Mn1 Na1 O6 Si2 (C2/c), (110) surface, film 12.6 angstroms in thickness; r2SCAN meta-GGA; largest on-site spin moment 3.443 Bohr magnetons
Cu2ZrF8 (I422); r2SCAN+D3(BJ)-ATM; largest on-site spin moment 0.785 Bohr magnetons